Computed values

Q: What does r²SCAN+rVV10 give for Na2CdSe2 [P-4m2]?
A: The net moment is 0.00 μB/atom.

Task: estimate the r²SCAN+rVV10 result for TlMnO(OH)3 [C2].
Answer: net moment 0.00 μB/atom

Q: What does hybrid DFT (HSE06) give for Ba2InNbO6 [Fm-3m]?
A: The net moment is 0.00 μB/atom.

Task: estimate the r²SCAN+rVV10 result for TlRh2SbO6 [R-3].
Answer: net moment 0.00 μB/atom

Q: What does HSEsol give for MgAl2Se4 [R-3m]?
A: The net moment is 0.00 μB/atom.

Q: What does r²SCAN+U+rVV10 give for MoO3 (molybdenum(VI) oxide) [Pm]?
A: The net moment is 0.00 μB/atom.

Q: What does DFT (PBE) give for LiLuO2 [R-3m]?
A: The net moment is 0.00 μB/atom.

Q: What does DFT (r2SCAN) give for Pm4Lu2O9 [Cm] (remark: 4f moments left out)?
A: The net moment is 0.00 μB/atom.

Q: What does DFT (PBE) give for BaGd2CuO5 (Gd211) [P4/mbm]?
A: The net moment is 0.00 μB/atom.

Q: What does DFT (r2SCAN) give for Mn4FeB2P [I4/mcm]?
A: The net moment is 1.45 μB/atom.

Task: estimate the DFT (r2SCAN) result for CoAlSi [Cmce].
Answer: net moment 0.00 μB/atom

Task: estimate the DFT (PBE) result for BeF2 (beryllium fluoride) [I-4m2].
Answer: net moment 0.00 μB/atom

Q: What does DFT (r2SCAN) give for SnRuTe [Pmn21]?
A: The net moment is 0.00 μB/atom.

Q: What does r²SCAN+rVV10 give for HgPtSe3 [C2/m]?
A: The net moment is 0.00 μB/atom.

Q: What does DFT (r2SCAN) give for MnZn7 [Fm-3m]?
A: The net moment is 0.00 μB/atom.

Q: What does DFT (r2SCAN) give for Rb2LiUH6 [Fm-3m]?
A: The net moment is 0.00 μB/atom.

Q: What does DFT (r2SCAN) give for BaAgO2 [Cmcm]?
A: The net moment is 0.00 μB/atom.

Q: What does DFT (r2SCAN) give for NaMoO3 [Pm-3m] (remark: the magnetic order is undecided)?
A: The net moment is 0.03 μB/atom.

Task: estimate the DFT (PBE) result for Eu2O(O2)2 [P-3m1].
Answer: net moment 1.71 μB/atom

Q: What does DFT (PBE) give for Mg2PtSn [F-43m]?
A: The net moment is 0.00 μB/atom.

Task: estimate the DFT (r2SCAN) result for Mn2Co2RhAs [P-3m1].
Answer: net moment 1.67 μB/atom

Task: estimate the r²SCAN+rVV10 result for Cs4Sn3I2Br10 [Cm].
Answer: net moment 0.00 μB/atom

Q: What does r²SCAN+rVV10 give for Pb2P2Se6 (lead hexaselenohypodiphosphate) [P21/c]?
A: The net moment is 0.00 μB/atom.

Task: estimate the hybrid DFT (HSE06) result for CsRbO [F-43m].
Answer: net moment 0.00 μB/atom